Calculated properties

DFT (PBEsol) predicts that isolated Cu(ads) on biaxially strained Ti(0001) (ε = −3%, compressive) (remark: the clean slab's structure differs between functionals) has a distance to the nearest Ti atom (at its lowest site) of 2.46 Å, a height above the clean surface's outermost atom (at its lowest site) of 1.42 Å and a magnitude of its Hirshfeld spin moment (at its lowest site) of 0.00 μB.